{"formula": "oxygen vacancy with incorporated fluorine near the interface between amorphous La2O3 and the amorphous SiO2 beneath it", "case": "z = 3.1 Å into amorphous La2O3, with z = 0 at interface 1", "xc": "HISS", "remark": "one site in one model; shallow levels aren't counted", "stable charge with the Fermi level at the VBM of amorphous La2O3 [e]": 1, "stable charge with the Fermi level at the CBM of amorphous La2O3 [e]": -1}